Relaxed structures from a DFT study of the reaction O2 → O* + O* (dissociative adsorption) on bare Cu(111)

They can include metastable forms and reference structures, such as a clean host or a free molecule. Learned potentials proposed many of the starting structures, and made any amorphous part.

A slab (Cu64O2), relaxed in r2SCAN+rVV10 with the first 32 atoms held:
66
Lattice="10.07 0 0 -5.035 8.7209 0 0 0 20" pbc="T T F"
Cu 0 1.454 6
Cu 2.518 1.454 6
Cu 5.035 1.454 6
Cu 7.553 1.454 6
Cu -1.259 3.634 6
Cu 1.259 3.634 6
Cu 3.776 3.634 6
Cu 6.294 3.634 6
Cu -2.517 5.814 6
Cu 0 5.814 6
Cu 2.517 5.814 6
Cu 5.035 5.814 6
Cu -3.776 7.994 6
Cu -1.259 7.994 6
Cu 1.259 7.994 6
Cu 3.776 7.994 6
Cu 1.259 0.727 8.056
Cu 3.776 0.727 8.056
Cu 6.294 0.727 8.056
Cu 8.811 0.727 8.056
Cu 0 2.907 8.056
Cu 2.517 2.907 8.056
Cu 5.035 2.907 8.056
Cu 7.552 2.907 8.056
Cu -1.259 5.087 8.056
Cu 1.259 5.087 8.056
Cu 3.776 5.087 8.056
Cu 6.294 5.087 8.056
Cu -2.518 7.267 8.056
Cu 0 7.267 8.056
Cu 2.518 7.267 8.056
Cu 5.035 7.267 8.056
Cu 7.534 0.032 10.134
Cu 10.055 0.005 10.097
Cu 1.24 2.18 10.091
Cu 3.767 2.187 10.11
Cu 6.272 2.185 10.12
Cu 8.773 2.178 10.126
Cu 2.55 4.342 10.139
Cu -2.519 4.37 10.078
Cu 0.01 4.357 10.082
Cu 5.036 4.36 10.122
Cu -1.249 6.533 10.076
Cu 1.27 6.528 10.082
Cu 6.288 6.546 10.092
Cu 3.765 6.555 10.091
Cu -2.525 8.719 10.093
Cu -0.007 8.718 10.095
Cu 4.914 1.284 12.124
Cu 2.435 1.429 12.11
Cu -0.046 1.462 12.139
Cu 1.272 3.626 12.137
Cu -1.207 3.665 12.107
Cu 6.385 3.789 12.117
Cu 0.014 5.803 12.124
Cu 2.532 5.794 12.138
Cu -2.503 5.866 12.111
Cu 5.017 5.874 12.115
Cu -1.3 7.935 12.114
Cu 1.249 7.935 12.115
Cu -3.812 8.007 12.134
Cu 3.74 8.023 12.14
Cu 7.468 1.474 12.282
Cu 3.821 3.614 12.266
O 4.9 2.479 13.608
O 6.395 2.631 13.628

A slab (Cu64O2), relaxed in r2SCAN+rVV10 with the first 32 atoms held:
66
Lattice="10.07 0 0 -5.035 8.7209 0 0 0 20" pbc="T T F"
Cu 0 1.454 6
Cu 2.518 1.454 6
Cu 5.035 1.454 6
Cu 7.553 1.454 6
Cu -1.259 3.634 6
Cu 1.259 3.634 6
Cu 3.776 3.634 6
Cu 6.294 3.634 6
Cu -2.517 5.814 6
Cu 0 5.814 6
Cu 2.517 5.814 6
Cu 5.035 5.814 6
Cu -3.776 7.994 6
Cu -1.259 7.994 6
Cu 1.259 7.994 6
Cu 3.776 7.994 6
Cu 1.259 0.727 8.056
Cu 3.776 0.727 8.056
Cu 6.294 0.727 8.056
Cu 8.811 0.727 8.056
Cu 0 2.907 8.056
Cu 2.517 2.907 8.056
Cu 5.035 2.907 8.056
Cu 7.552 2.907 8.056
Cu -1.259 5.087 8.056
Cu 1.259 5.087 8.056
Cu 3.776 5.087 8.056
Cu 6.294 5.087 8.056
Cu -2.518 7.267 8.056
Cu 0 7.267 8.056
Cu 2.518 7.267 8.056
Cu 5.035 7.267 8.056
Cu -0.01 0.016 10.091
Cu 2.515 0.007 10.093
Cu -1.277 2.214 10.126
Cu 1.247 2.191 10.097
Cu 3.768 2.182 10.092
Cu 6.284 2.176 10.077
Cu -0.038 4.36 10.135
Cu 2.499 4.363 10.091
Cu 5.036 4.359 10.122
Cu 7.537 4.377 10.12
Cu -1.26 6.547 10.095
Cu 1.275 6.537 10.082
Cu 3.808 6.522 10.14
Cu 6.283 6.545 10.111
Cu 0.011 8.716 10.076
Cu 2.525 8.714 10.082
Cu 4.997 1.416 12.111
Cu 7.551 1.394 12.107
Cu -0.031 1.49 12.139
Cu 2.488 1.479 12.134
Cu 6.205 3.478 12.116
Cu 3.714 3.62 12.115
Cu 1.215 3.652 12.141
Cu 2.542 5.812 12.138
Cu 0.046 5.853 12.116
Cu -2.432 6.005 12.124
Cu 1.275 7.989 12.124
Cu 3.789 7.987 12.137
Cu -3.797 8.079 12.11
Cu -1.228 8.06 12.114
Cu -1.32 3.699 12.282
Cu 5.074 5.785 12.268
O 7.212 4.049 13.629
O 6.596 5.42 13.609

A slab (Cu64O2), relaxed in r2SCAN+rVV10 with the first 32 atoms held:
66
Lattice="10.07 0 0 -5.035 8.7209 0 0 0 20" pbc="T T F"
Cu 0 1.454 6
Cu 2.518 1.454 6
Cu 5.035 1.454 6
Cu 7.552 1.454 6
Cu -1.259 3.634 6
Cu 1.259 3.634 6
Cu 3.776 3.634 6
Cu 6.294 3.634 6
Cu -2.518 5.814 6
Cu 0 5.814 6
Cu 2.518 5.814 6
Cu 5.035 5.814 6
Cu -3.776 7.994 6
Cu -1.259 7.994 6
Cu 1.259 7.994 6
Cu 3.776 7.994 6
Cu 1.259 0.727 8.056
Cu 3.776 0.727 8.056
Cu 6.294 0.727 8.056
Cu 8.811 0.727 8.056
Cu 0 2.907 8.056
Cu 2.518 2.907 8.056
Cu 5.035 2.907 8.056
Cu 7.552 2.907 8.056
Cu -1.259 5.087 8.056
Cu 1.259 5.087 8.056
Cu 3.776 5.087 8.056
Cu 6.294 5.087 8.056
Cu -2.518 7.267 8.056
Cu 0 7.267 8.056
Cu 2.518 7.267 8.056
Cu 5.035 7.267 8.056
Cu 2.51 0.002 10.093
Cu 7.535 0.033 10.127
Cu 10.059 0.011 10.098
Cu 1.241 2.183 10.092
Cu 3.777 2.179 10.123
Cu 6.279 2.196 10.12
Cu 8.774 2.18 10.135
Cu 2.549 4.342 10.14
Cu -2.518 4.368 10.096
Cu 0.016 4.357 10.083
Cu 5.024 4.365 10.111
Cu -3.778 6.548 10.094
Cu -1.247 6.536 10.077
Cu 1.267 6.534 10.083
Cu 3.767 6.556 10.092
Cu -0.009 8.717 10.078
Cu 4.945 1.298 12.118
Cu 2.456 1.439 12.116
Cu -0.043 1.47 12.141
Cu 1.284 3.631 12.139
Cu -1.212 3.671 12.116
Cu 6.38 3.821 12.124
Cu 0.016 5.807 12.125
Cu 2.53 5.806 12.138
Cu -2.487 5.878 12.115
Cu 5.015 5.896 12.111
Cu 1.257 7.934 12.108
Cu -3.805 8.018 12.135
Cu -1.297 7.955 12.112
Cu 3.746 8.029 12.14
Cu 7.493 1.516 12.284
Cu 3.816 3.604 12.268
O 5.958 1.863 13.629
O 5.34 3.234 13.608

A slab (Cu64O2), relaxed in r2SCAN+rVV10 with the first 32 atoms held:
66
Lattice="10.07 0 0 -5.035 8.7209 0 0 0 20" pbc="T T F"
Cu 0 1.454 6
Cu 2.518 1.454 6
Cu 5.035 1.454 6
Cu 7.553 1.454 6
Cu -1.259 3.634 6
Cu 1.259 3.634 6
Cu 3.776 3.634 6
Cu 6.294 3.634 6
Cu -2.517 5.814 6
Cu 0 5.814 6
Cu 2.517 5.814 6
Cu 5.035 5.814 6
Cu -3.776 7.994 6
Cu -1.259 7.994 6
Cu 1.259 7.994 6
Cu 3.776 7.994 6
Cu 1.259 0.727 8.056
Cu 3.776 0.727 8.056
Cu 6.294 0.727 8.056
Cu 8.811 0.727 8.056
Cu 0 2.907 8.056
Cu 2.517 2.907 8.056
Cu 5.035 2.907 8.056
Cu 7.552 2.907 8.056
Cu -1.259 5.087 8.056
Cu 1.259 5.087 8.056
Cu 3.776 5.087 8.056
Cu 6.294 5.087 8.056
Cu -2.518 7.267 8.056
Cu 0 7.267 8.056
Cu 2.518 7.267 8.056
Cu 5.035 7.267 8.056
Cu 2.514 0 10.095
Cu 5.037 0.005 10.078
Cu 7.541 0.016 10.097
Cu 1.253 2.183 10.094
Cu 3.779 2.186 10.088
Cu 6.298 2.207 10.141
Cu 8.803 2.186 10.104
Cu -2.517 4.363 10.139
Cu -0.01 4.354 10.113
Cu 2.52 4.365 10.078
Cu 5.058 4.357 10.141
Cu -1.273 6.538 10.114
Cu 1.257 6.542 10.065
Cu 3.783 6.526 10.097
Cu 6.293 6.534 10.106
Cu 5.026 8.719 10.091
Cu 0.021 1.435 12.119
Cu 4.994 1.434 12.108
Cu 2.511 1.454 12.138
Cu 1.287 3.64 12.117
Cu 3.737 3.615 12.108
Cu 0.022 5.831 12.111
Cu 2.484 5.816 12.108
Cu -3.787 8.028 12.12
Cu -1.245 8.02 12.118
Cu 1.24 7.971 12.109
Cu 3.75 7.982 12.097
Cu 7.534 1.344 12.19
Cu -1.152 3.659 12.202
Cu -2.445 5.896 12.201
Cu 4.926 5.86 12.191
Cu 6.227 3.595 12.386
O 7.721 2.782 13.307
O 6.265 5.296 13.305

A slab (Cu64O2), relaxed in r2SCAN+rVV10 with the first 32 atoms held:
66
Lattice="10.07 0 0 -5.035 8.7209 0 0 0 20" pbc="T T F"
Cu 0 1.454 6
Cu 2.518 1.454 6
Cu 5.035 1.454 6
Cu 7.553 1.454 6
Cu -1.259 3.634 6
Cu 1.259 3.634 6
Cu 3.776 3.634 6
Cu 6.294 3.634 6
Cu -2.517 5.814 6
Cu 0 5.814 6
Cu 2.517 5.814 6
Cu 5.035 5.814 6
Cu -3.776 7.994 6
Cu -1.259 7.994 6
Cu 1.259 7.994 6
Cu 3.776 7.994 6
Cu 1.259 0.727 8.056
Cu 3.776 0.727 8.056
Cu 6.294 0.727 8.056
Cu 8.811 0.727 8.056
Cu 0 2.907 8.056
Cu 2.517 2.907 8.056
Cu 5.035 2.907 8.056
Cu 7.552 2.907 8.056
Cu -1.259 5.087 8.056
Cu 1.259 5.087 8.056
Cu 3.776 5.087 8.056
Cu 6.294 5.087 8.056
Cu -2.518 7.267 8.056
Cu 0 7.267 8.056
Cu 2.518 7.267 8.056
Cu 5.035 7.267 8.056
Cu 0 0.01 10.104
Cu 5.029 0.011 10.105
Cu 7.55 0.031 10.136
Cu 1.246 2.176 10.095
Cu 3.783 2.175 10.096
Cu 6.303 2.18 10.138
Cu 8.796 2.178 10.137
Cu -0.016 4.356 10.099
Cu 2.514 4.352 10.091
Cu 5.046 4.357 10.1
Cu 7.549 4.355 10.126
Cu -1.258 6.538 10.083
Cu 1.262 6.543 10.078
Cu 3.769 6.544 10.078
Cu 6.287 6.536 10.081
Cu -2.519 8.717 10.091
Cu 2.514 1.43 12.098
Cu 1.285 3.644 12.121
Cu 3.743 3.645 12.12
Cu -2.521 5.848 12.111
Cu 0.006 5.841 12.112
Cu 2.514 5.812 12.128
Cu 5.022 5.842 12.109
Cu -3.768 7.973 12.117
Cu -1.275 7.974 12.118
Cu 1.259 7.955 12.113
Cu 3.771 7.955 12.113
Cu 0.059 1.38 12.193
Cu 4.968 1.38 12.198
Cu -1.236 3.739 12.214
Cu 6.262 3.741 12.214
Cu 7.552 1.385 12.46
O -1.041 2.289 13.347
O 6.076 2.288 13.346

A slab (Cu64O2), relaxed in r2SCAN+rVV10 with the first 32 atoms held:
66
Lattice="10.07 0 0 -5.035 8.7209 0 0 0 20" pbc="T T F"
Cu 0 1.454 6
Cu 2.518 1.454 6
Cu 5.035 1.454 6
Cu 7.552 1.454 6
Cu -1.259 3.634 6
Cu 1.259 3.634 6
Cu 3.776 3.634 6
Cu 6.294 3.634 6
Cu -2.518 5.814 6
Cu 0 5.814 6
Cu 2.518 5.814 6
Cu 5.035 5.814 6
Cu -3.776 7.994 6
Cu -1.259 7.994 6
Cu 1.259 7.994 6
Cu 3.776 7.994 6
Cu 1.259 0.727 8.056
Cu 3.776 0.727 8.056
Cu 6.294 0.727 8.056
Cu 8.811 0.727 8.056
Cu 0 2.907 8.056
Cu 2.518 2.907 8.056
Cu 5.035 2.907 8.056
Cu 7.552 2.907 8.056
Cu -1.259 5.087 8.056
Cu 1.259 5.087 8.056
Cu 3.776 5.087 8.056
Cu 6.294 5.087 8.056
Cu -2.518 7.267 8.056
Cu 0 7.267 8.056
Cu 2.518 7.267 8.056
Cu 5.035 7.267 8.056
Cu -0.001 0.001 10.083
Cu 2.512 0.001 10.083
Cu 5.033 0.021 10.094
Cu 7.547 0.02 10.095
Cu 1.256 2.191 10.073
Cu 3.786 2.179 10.103
Cu 6.29 2.199 10.115
Cu 8.794 2.179 10.1
Cu -0.01 4.36 10.091
Cu 2.521 4.361 10.091
Cu 5.045 4.357 10.112
Cu 7.536 4.357 10.113
Cu -1.277 6.53 10.11
Cu 3.787 6.53 10.109
Cu 6.29 6.529 10.11
Cu 1.255 6.558 10.076
Cu 0.015 1.459 12.106
Cu 2.494 1.458 12.108
Cu -1.236 3.643 12.116
Cu 1.255 3.643 12.124
Cu 3.745 3.647 12.116
Cu 0.015 5.828 12.114
Cu 2.493 5.829 12.112
Cu -3.782 8.03 12.109
Cu -1.265 8.005 12.095
Cu 1.254 7.978 12.117
Cu 3.774 8.006 12.095
Cu 4.955 1.458 12.186
Cu 7.624 1.457 12.184
Cu -2.451 5.834 12.187
Cu 4.96 5.838 12.184
Cu 6.294 3.588 13.175
O 6.29 1.799 13.444
O 6.288 5.373 13.41
